First-principles data

Mg<sub>4</sub>Ga<sub>2</sub>N in #141, neutral Mg vacancy (9-fold site), supercell size: 28 atoms
functional: BEEF-vdW
density of states N(E) averaged over approximately E<sub>F</sub> ± 0.4 eV: 0.259 states/eV per atom

TaWSSe3 in P-6m2, V substituting for Ta, 1 in 6
functional: rVV10
density of states N(E) averaged over approximately E<sub>F</sub> ± 0.4 eV: 0.371 states/eV per atom
spin polarisation near the Fermi level: -4.79 %
total magnetic moment per cell: 1.657 Bohr magnetons
highest spin moment of any atom: 1.216 Bohr magnetons

RhPt<sub>4</sub>Pd<sub>7</sub> in #164
functional: r²SCAN
density of states N(E) averaged over approximately E<sub>F</sub> ± 0.4 eV: 1.599 states/eV per atom

ZrCo<sub>6</sub>Ge<sub>6</sub> in #71
functional: r²SCAN
density of states N(E) averaged over approximately E<sub>F</sub> ± 0.4 eV: 0.599 states/eV per atom